Simulation summary

CaGe2Ni2 (I4/mmm), (001) facet, different cut, spin-unpolarized / r2SCAN / surface energy 1.2 J/m²
NbRuSb half-Heusler, (100) facet / r2SCAN / surface energy 2.2 J/m²